DFT results

Crystal; System; Functional; Remark; Result
reaction MoCp(NO)* → Mo(NO)* + (Cp)* on Mo(111); -; harmonic transition-state theory on r²SCAN+rVV10//rev-vdW-DF2; the same calculation in rev-vdW-DF2 missed its lab check on barriers; "log10 of the forward rate constant in s⁻¹ (200 °C) 7.3; log10 of the forward rate constant in s⁻¹ (300 °C) 8.2; log10 of the forward rate constant in s⁻¹ (400 °C) 8.9"
reaction Cu(P(CH3)3)(Cp)* → Cu(Cp)* + P(CH3)3* on Al-terminated θ-CuAl2(001) precovered with 6.6 CH3 per nm²; supercell area of 1.83 nm²; harmonic transition-state theory on rev-vdW-DF2; "this method missed its lab check on clean surfaces' barriers; the surface itself rearranges; the layer rearranges into a higher form than its reference, and a lower one may exist; may be too fast, as any rise to the separated fragments isn't counted"; "log10 of the forward rate constant in s⁻¹ (200 °C) 3.5; log10 of the forward rate constant in s⁻¹ (300 °C) 4.9; log10 of the forward rate constant in s⁻¹ (400 °C) 5.9; log10 of the reaction probability per collision from the gas (300 °C, if the layer doesn't block it) -7.5"
elementary step SiBrCl₃* → SiCl₃* + Br* on the Si-terminated ZrSi₂(021) surface, axes c < a < b; -; harmonic transition-state theory on r²SCAN+rVV10//rev-vdW-DF2; "the same calculation in rev-vdW-DF2 missed its lab check on barriers; DFT didn't follow the whole path"; "log10 of the forward rate constant in s⁻¹ (200 °C) 9.3; log10 of the forward rate constant in s⁻¹ (300 °C) 9.8; log10 of the forward rate constant in s⁻¹ (400 °C) 10.2; log10 of the backward rate constant in s⁻¹ (300 °C, per site at unit coverages) -7.1; log10 of the reaction probability per collision from the gas (300 °C) -3.5"
dissociation of adsorbed Hf(NH₃)F into adsorbed Hf(NH₂)F and H on the Hf/N-terminated HfN(100) surface; -; harmonic transition-state theory on rev-vdW-DF2; "this method missed its lab check on barriers; the barrier may be too low, as DFT didn't follow the whole path"; "log10 of the forward rate constant in s⁻¹ (200 °C) 11.7; log10 of the forward rate constant in s⁻¹ (300 °C) 11.9; log10 of the forward rate constant in s⁻¹ (400 °C) 11.9; log10 of the backward rate constant in s⁻¹ (300 °C, per site at unit coverages) -4.0"
dissociation of adsorbed SiH₂I into SiH₂* and I* on Si-terminated Mo₅Si₃(110); -; harmonic transition-state theory on optB88-vdW//rev-vdW-DF2; the same calculation in rev-vdW-DF2 missed its lab check on barriers; "log10 of the forward rate constant in s⁻¹ (200 °C) 7.9; log10 of the forward rate constant in s⁻¹ (300 °C) 8.7; log10 of the forward rate constant in s⁻¹ (400 °C) 9.2; log10 of the backward rate constant in s⁻¹ (300 °C, per site at unit coverages) 4.1"
reaction Ru(Me-amd)2(CO)2* → Ru(Me-amd)2(CO)* + CO* on Ru(10-15) precovered with 1.8 Me-amd per nm²; 1.69 nm² cell, Me-amd: N,N'-dimethylacetamidinate; harmonic transition-state theory on rev-vdW-DF2; "this method missed its lab check on clean surfaces' barriers; may be too fast, as any rise to the separated fragments isn't counted"; "log10 of the forward rate constant in s⁻¹ (200 °C) 7.8; log10 of the forward rate constant in s⁻¹ (300 °C) 8.6; log10 of the forward rate constant in s⁻¹ (400 °C) 9.2"
the reaction CCHCHCHCO* → CCHCHCHC* + O* on Rh(100); -; harmonic transition-state theory on r²SCAN+rVV10//rev-vdW-DF2; the same calculation in rev-vdW-DF2 missed its lab check on barriers; "log10 of the forward rate constant in s⁻¹ (200 °C) 1.6; log10 of the forward rate constant in s⁻¹ (300 °C) 3.7; log10 of the forward rate constant in s⁻¹ (400 °C) 5.1; log10 of the backward rate constant in s⁻¹ (300 °C, per site at unit coverages) 0.5"
reaction Co(iPr-dad)2* → Co(CH3CH(CH3)NCHCNCH(CH3)CH3)(iPr-dad)* + H* on Si-terminated CoSi2(111) precovered with 0.7 iPr-dad per nm²; 1.49 nm² cell, iPr-dad: 1,4-diisopropyl-1,4-diazabutadiene; harmonic transition-state theory on optB88-vdW//rev-vdW-DF2; "the same calculation in rev-vdW-DF2 missed its lab check on clean surfaces' barriers; may be too fast, as any rise to the separated fragments isn't counted"; "log10 of the forward rate constant in s⁻¹ (200 °C) 0.5; log10 of the forward rate constant in s⁻¹ (300 °C) 2.3; log10 of the forward rate constant in s⁻¹ (400 °C) 3.6"
surface reaction CH₃CH_ads → CH₃_ads + CH_ads over Ir(100); -; harmonic transition-state theory on RPBE//rev-vdW-DF2; -; "log10 of the forward rate constant in s⁻¹ (200 °C) 0.1; log10 of the forward rate constant in s⁻¹ (300 °C) 2.3; log10 of the forward rate constant in s⁻¹ (400 °C) 3.9; log10 of the backward rate constant in s⁻¹ (300 °C, per site at unit coverages) -1.5"
the reaction CHNC* → CH* + CN* on Sc/Si-terminated ScSi(010) (axes c < a < b); -; harmonic transition-state theory on rev-vdW-DF2; this method missed its lab check on barriers; "log10 of the forward rate constant in s⁻¹ (200 °C) 4.2; log10 of the forward rate constant in s⁻¹ (300 °C) 5.8; log10 of the forward rate constant in s⁻¹ (400 °C) 6.9; log10 of the backward rate constant in s⁻¹ (300 °C, per site at unit coverages) -4.4"
the reaction Al(N(CH3)2)(Cp)* → Al(N(CH3)2)* + (Cp)* on Al/Co-terminated CoAl(110); -; harmonic transition-state theory on RPBE//rev-vdW-DF2; an adsorbate's ring lies on the surface, and has nearly left its metal; "log10 of the forward rate constant in s⁻¹ (200 °C) 10.7; log10 of the forward rate constant in s⁻¹ (300 °C) 11.2; log10 of the forward rate constant in s⁻¹ (400 °C) 11.6"
Si₂H₆* → 2 SiH₃* over Si-terminated tetragonal MoSi₂(112) bearing 5.6 I atoms/nm²; supercell area of 1.24 nm²; harmonic transition-state theory on RPBE//rev-vdW-DF2; "the surface itself rearranges; the barrier may be far too high, as the path may not begin at the reactant's lowest pose; the layer rearranges into a higher form than its reference, and a lower one may exist; the search may have missed a lower arrangement of the layer; the reactant is unbound in this method, so this means little"; "log10 of the forward rate constant in s⁻¹ (200 °C) -19.1; log10 of the forward rate constant in s⁻¹ (300 °C) -13.9; log10 of the forward rate constant in s⁻¹ (400 °C) -10.2"
the reaction SiCl3OCH(CH2N(CH3)2)(CH3)* → SiCl2OCH(CH2N(CH3)2)(CH3)* + Cl* on Ni/Si-terminated NiSi(010) (axes b < a < c); -; harmonic transition-state theory on optB88-vdW//rev-vdW-DF2; "the same calculation in rev-vdW-DF2 missed its lab check on barriers; the surface itself rearranges; it probably has a faster way to split; DFT didn't follow the whole path"; "log10 of the forward rate constant in s⁻¹ (200 °C) 4.6; log10 of the forward rate constant in s⁻¹ (300 °C) 6.0; log10 of the forward rate constant in s⁻¹ (400 °C) 6.9; log10 of the backward rate constant in s⁻¹ (300 °C, per site at unit coverages) -4.7; log10 of the reaction probability per collision from the gas (300 °C) -0.7"
reaction Co(EtCp)2* + H* → Co(EtCp)* + EtCpH* on Co(0001); EtCpH: 1-ethylcyclopentadiene; harmonic transition-state theory on RPBE//rev-vdW-DF2; "the path may rise further; an H atom lies under the surface at this top, so a lower path may exist; only an estimate, as no saddle converged"; "log10 of the forward rate constant in s⁻¹ (200 °C, per site at unit coverages) -5.6; log10 of the forward rate constant in s⁻¹ (300 °C, per site at unit coverages) -2.5; log10 of the forward rate constant in s⁻¹ (400 °C, per site at unit coverages) -0.3; log10 of the backward rate constant in s⁻¹ (300 °C, per site at unit coverages) -4.8"
reaction Mo(Cp)* + H* → Mo* + CpH* on Mo/N-terminated β-Mo2N(001); -; harmonic transition-state theory on rev-vdW-DF2; "this method missed its lab check on barriers; a lower minimum lies just before the saddle; only an estimate, as no saddle converged"; "log10 of the forward rate constant in s⁻¹ (200 °C, per site at unit coverages) -5.1; log10 of the forward rate constant in s⁻¹ (300 °C, per site at unit coverages) -2.0; log10 of the forward rate constant in s⁻¹ (400 °C, per site at unit coverages) 0.2"
the reaction Si(CH3)2(N(CH3)2)* → Si(CH3)(N(CH3)2)* + CH3* on W(110); -; harmonic transition-state theory on r²SCAN+rVV10//rev-vdW-DF2; the same calculation in rev-vdW-DF2 missed its lab check on barriers; "log10 of the forward rate constant in s⁻¹ (200 °C) 7.2; log10 of the forward rate constant in s⁻¹ (300 °C) 8.3; log10 of the forward rate constant in s⁻¹ (400 °C) 9.0; log10 of the backward rate constant in s⁻¹ (300 °C, per site at unit coverages) 1.2"
reaction Si2H6* → 2 SiH3* on Ni-terminated δ-Ni2Si(100) (axes b < a < c) precovered with 2.9 PF3 per nm²; supercell area of 1.05 nm²; harmonic transition-state theory on optB88-vdW//rev-vdW-DF2; "the same calculation in rev-vdW-DF2 missed its lab check on clean surfaces' barriers; the layer rearranges into a higher form than its reference, and a lower one may exist; it may split as it lands; the barrier may be too high, as the path starts above the reactants' lowest state; the saddle has no imaginary mode on a rigid slab; the barrier may be too low, as DFT didn't follow the whole path; an earlier saddle may be higher"; "log10 of the forward rate constant in s⁻¹ (200 °C) 3.2; log10 of the forward rate constant in s⁻¹ (300 °C) 4.9; log10 of the forward rate constant in s⁻¹ (400 °C) 6.1"
Al(C₂H₅)₃* → Al(C₂H₅)₂* + C₂H₅* on Cl-precovered, Al-terminated Al₃Ta(110) (7.2 Cl/nm²); supercell area of 1.4 nm²; harmonic transition-state theory on optB88-vdW//rev-vdW-DF2; "the same calculation in rev-vdW-DF2 missed its lab check on clean surfaces' barriers; the surface itself rearranges; the layer rearranges into a lower form than its reference; the barrier may be far too high, as the path may not begin at the reactant's lowest pose; counts from the reactant's rearranged layer; the top may be too high, as its layer is in a higher form than the reactant's; may include a further rebuilding of the surface; may be too fast, as any rise to the separated fragments isn't counted"; "log10 of the forward rate constant in s⁻¹ (200 °C) 4.6; log10 of the forward rate constant in s⁻¹ (300 °C) 5.8; log10 of the forward rate constant in s⁻¹ (400 °C) 6.6"
surface dissociation AlH(N(CH₃)₂)* → AlH* + N(CH₃)₂* on RuAl(110) with Al/Ru termination; -; harmonic transition-state theory on r²SCAN+rVV10//rev-vdW-DF2; "the same calculation in rev-vdW-DF2 missed its lab check on barriers; the slab's lower magnetic state isn't used"; "log10 of the forward rate constant in s⁻¹ (200 °C) 0.6; log10 of the forward rate constant in s⁻¹ (300 °C) 2.4; log10 of the forward rate constant in s⁻¹ (400 °C) 3.7; log10 of the backward rate constant in s⁻¹ (300 °C, per site at unit coverages) 9.9"
reaction Ti(cyclo[CCHCHCHCHCH])* → Ti* + cyclo[CCHCHCHCHCH]* on Si/Ti-terminated C54-TiSi2(131) (axes a < b < c); -; harmonic transition-state theory on RPBE//rev-vdW-DF2; -; "log10 of the forward rate constant in s⁻¹ (200 °C) -5.6; log10 of the forward rate constant in s⁻¹ (300 °C) -2.3; log10 of the forward rate constant in s⁻¹ (400 °C) 0.0; log10 of the backward rate constant in s⁻¹ (300 °C, per site at unit coverages) 5.6"
SiH₂I₂* → SiH₂I* + I* on Br-precovered, Si-terminated tetragonal WSi₂(112) (6.4 Br/nm²); supercell area of 1.24 nm²; harmonic transition-state theory on optB88-vdW//rev-vdW-DF2; "the same calculation in rev-vdW-DF2 missed its lab check on clean surfaces' barriers; the surface itself rearranges; the layer has a lower arrangement that the search missed; the layer rearranges into a higher form than its reference, and a lower one may exist"; "log10 of the forward rate constant in s⁻¹ (200 °C) -8.1; log10 of the forward rate constant in s⁻¹ (300 °C) -4.6; log10 of the forward rate constant in s⁻¹ (400 °C) -2.1"
reaction H₂* + Cl* → HCl* + H* on Al-terminated Ni₂Al₃(101̄1); -; harmonic transition-state theory on rev-vdW-DF2; this method missed its lab check on barriers; "log10 of the forward rate constant in s⁻¹ (200 °C, per site at unit coverages) -4.8; log10 of the forward rate constant in s⁻¹ (300 °C, per site at unit coverages) -2.3; log10 of the forward rate constant in s⁻¹ (400 °C, per site at unit coverages) -0.6; log10 of the backward rate constant in s⁻¹ (300 °C, per site at unit coverages) 11.8"
Ni(tmeda)Cl₂* + Al(C₂H₅)₂* → Ni(tmeda)Cl* + Al(C₂H₅)₂Cl* over Al-terminated NiAl(100); tmeda: tetramethylethylenediamine; harmonic transition-state theory on rev-vdW-DF2; "this method missed its lab check on barriers; further bonds break past the saddle"; "log10 of the forward rate constant in s⁻¹ (200 °C, per site at unit coverages) 8.8; log10 of the forward rate constant in s⁻¹ (300 °C, per site at unit coverages) 9.3; log10 of the forward rate constant in s⁻¹ (400 °C, per site at unit coverages) 9.7; log10 of the backward rate constant in s⁻¹ (300 °C, per site at unit coverages) 9.2"
the reaction Hf(Cp)* → Hf* + (Cp)* on Si-terminated HfSi(210) (axes b < c < a); -; harmonic transition-state theory on r²SCAN+rVV10//rev-vdW-DF2; "the same calculation in rev-vdW-DF2 missed its lab check on barriers; a much lower path may exist"; "log10 of the forward rate constant in s⁻¹ (200 °C) -11.7; log10 of the forward rate constant in s⁻¹ (300 °C) -7.4; log10 of the forward rate constant in s⁻¹ (400 °C) -4.3; log10 of the backward rate constant in s⁻¹ (300 °C, per site at unit coverages) 8.9"
the reaction (CH3)2NNH2* → CH3N(CH2)NH2* + H* on Ni(111); -; harmonic transition-state theory on RPBE//rev-vdW-DF2; -; "log10 of the forward rate constant in s⁻¹ (200 °C) 6.3; log10 of the forward rate constant in s⁻¹ (300 °C) 7.5; log10 of the forward rate constant in s⁻¹ (400 °C) 8.4; log10 of the backward rate constant in s⁻¹ (300 °C, per site at unit coverages) 8.0; log10 of the reaction probability per collision from the gas (300 °C) -9.4"
the reaction Ta(CH3)3Cl2* → Ta(CH2)(CH3)2Cl2* + H* on Si-terminated TaSi2(10-12) precovered with 17.7 Ta per nm²; 1.53 nm² cell; harmonic transition-state theory on RPBE//rev-vdW-DF2; "the surface itself rearranges; it may split as it lands; the layer has a lower arrangement that the search missed; may be too fast, as any rise to the separated fragments isn't counted"; "log10 of the forward rate constant in s⁻¹ (200 °C) 10.5; log10 of the forward rate constant in s⁻¹ (300 °C) 11.2; log10 of the forward rate constant in s⁻¹ (400 °C) 11.8"
surface reaction Al(C₂H₅)Cl₂* → AlCl₂* + C₂H₅* on η2 CuAl(001) (Al/Cu termination, b < c < a setting); -; harmonic transition-state theory on rev-vdW-DF2; this method missed its lab check on barriers; "log10 of the forward rate constant in s⁻¹ (200 °C) 6.0; log10 of the forward rate constant in s⁻¹ (300 °C) 7.2; log10 of the forward rate constant in s⁻¹ (400 °C) 7.9; log10 of the backward rate constant in s⁻¹ (300 °C, per site at unit coverages) 9.0; log10 of the reaction probability per collision from the gas (300 °C) 0.0"
H-transfer step from adsorbed SiHF₂ to the Pt(111) surface, SiHF₂* → SiF₂* + H*; -; harmonic transition-state theory on rev-vdW-DF2; "this method missed its lab check on barriers; the saddle is mainly another motion than the bond's breaking"; "log10 of the forward rate constant in s⁻¹ (200 °C) 11.8; log10 of the forward rate constant in s⁻¹ (300 °C) 11.9; log10 of the forward rate constant in s⁻¹ (400 °C) 11.9; log10 of the backward rate constant in s⁻¹ (300 °C, per site at unit coverages) 2.4"